First-principles data

| crystal | symmetry | lab value | theory | theoretical band gap [eV] |
|---|---|---|---|---|
| CuYTeS | Pnma | - | HSE | 1.7 |
| Mn2Nb | Fd-3m | - | r²SCAN+rVV10 | 0.0 |
| Al2Ag3La3 | P-62m | - | r²SCAN | 0.0 |
| ScOBr | R-3m | - | r²SCAN+D4 | 3.0 |
| BeFeY | Pnma | - | r²SCAN | 0.0 |
| LiRuO3 | R3c | - | HSE | 1.6 |
| ScZn2LiS4 | R3m | - | r²SCAN | 1.7 |
| B1 RbBr | - | band gap 7.2 eV (NaCl structure) | r²SCAN | 4.9 |